Ti9C2O4 (P-3c1, trigonal) by r2SCAN -> volume 11 Å^3/atom
Si2Te3I2 (P-4, tetragonal) by DD-r2SCANH with spin-orbit coupling -> lowest direct band-to-band transition energy minus band gap in DD-r2SCANH 0.08 eV